Simulation summary

| Crystal | Symmetry | Case | Functional | Remark | Result |
|---|---|---|---|---|---|
| TaMnCoAl | F-43m | at 1.5 GPa | evGW0@r²SCAN | - | calculated band gap 0.26 eV |
| LaAu4In | F-43m, no. 216 | - | MACE-MPA-0 (machine-learned potential) | - | formation energy from the elements -0.49 eV per atom |
| Ta3CN2 | P-62m, no. 189 | - | HSE06 hybrid DFT | doubtful: it includes the strain energy of another functional's geometry | formation energy from the elements -0.97 eV per atom |
| SiGe4C | P3m1 | at 1.5 GPa | HSE06 hybrid DFT | - | average volume per atom 18.4 Å³ per atom |
| SiBiSe3 | R-3, no. 148 | - | BEEF-vdW | - | average volume per atom 30.5 Å³ per atom |
| LiZn2ScSe4 | I-42m, no. 121 | at 0.5 GPa | r2SCAN meta-GGA | - | (V − V0)/V0 -1.001 % |
| ZnInGaZrN4 | Pm, no. 6 | - | HSE06 hybrid DFT | - | formation energy from the elements -0.50 eV per atom |
| MgZnO2 | Pmn2_1, no. 31 | (001) in-plane biaxial strain of -0.8% | r2SCAN meta-GGA | - | lattice parameter along the a axis 3.235 Å; unit-cell parameter b 5.436 Å; cell parameter along the c axis 5.586 Å; ρ_calc 4.114 g/cm3; mean nearest-neighbour distance 1.942 Å; minimum first-shell distance around Mg 1.940 Å |